First-principles data

When Cs4N3Cl3 [Cm, no. 8] is calculated with GGA-PBEsol, the mean first-shell distance at the N site is 1.300 angstrom.

We ran GGA-PBEsol on Ta2NS [Amm2, no. 38] (remark: doubtful: the result may have an error that comes from the set-up or the analysis) and found that its mean first-shell distance at the N site is 2.185 angstrom.